Simulation summary

hexagonal Nb2ZrC3 (P6_3/mmc) by r²SCAN -> spread of SC gap Δ(k) over the FS, r2SCAN 49 %, coherence length ξ of the defect-free superconductor calculated with the r2SCAN functional 81 nm, London magnetic penetration depth of the defect-free crystal from r2SCAN 62 nm, λ⟨ω²⟩ (r2SCAN) 1148 meV², ω_log (r2SCAN) 33.1 meV
Ac2PbSe (Cmcm) by r²SCAN -> spread of SC gap Δ(k) over the FS, r2SCAN 67 %, coherence length ξ of the defect-free superconductor calculated with the r2SCAN functional 163 nm, London magnetic penetration depth of the defect-free crystal from r2SCAN 99 nm, twice the first moment of the Eliashberg function α²F(ω) 53 meV², ω_log (r2SCAN) 7.5 meV
monoclinic Nb2TiC3 (C2/m) by r²SCAN -> spread of SC gap Δ(k) over the FS, r2SCAN 29 %, coherence length ξ of the defect-free superconductor calculated with the r2SCAN functional 67 nm, London magnetic penetration depth of the defect-free crystal from r2SCAN 44 nm, λ⟨ω²⟩ (r2SCAN) 1349 meV², ω_log (r2SCAN) 33.2 meV, B_c(0 K) 86 mT